| compound | symmetry | case | method | mean Se 3d5/2 binding energy with a core hole [eV] | range of the Se 3d5/2 binding energies over the sites [eV] |
|---|---|---|---|---|---|
| TlBiSe2 | R-3m, #166 | element: Se | r2SCAN, with a core hole | 53.31 | 0.19 |